Simulation summary

Ta$_4$NbVN$_6$ (space group P-6), neutral antisite vanadium on the Ta sublattice (site 3 of 3), supercell size: 36 atoms, reference: pure elements by r2SCAN+SOC (remark: doubtful: it includes the strain energy of another functional's geometry) -> defect formation enthalpy ΔH$_f$ 0.8 eV
TiPdGe (space group P31m) by DFT-r2SCAN -> N(E) within ~0.4 eV of E$_F$ 0.579 states/eV per atom
rhombohedral chromium(III) chloride (space group R-3), two-dimensional crystal, thickness of 2 layers by DFT-HSE06 -> ionization potential 8.4 eV
zinc-blende ZnPo, neutral Po vacancy defect (Vac$_{\mathrm{Po}}$), Zn-rich limit, 32-atom supercell by r2SCAN+rVV10 (remark: doubtful) -> defect formation enthalpy ΔH$_f$ 2.4 eV